Computed values

GGA-PBEsol predicts that the neutral point defect O_i in NiCu3 (P4/mmm) (supercell of 32 atoms, under nickel-rich conditions) has a formation enthalpy of 0.59 eV.
r2SCAN+D3(BJ) gives Sb2SnTe5 (P1) an electron band mass of 0.46 mₑ.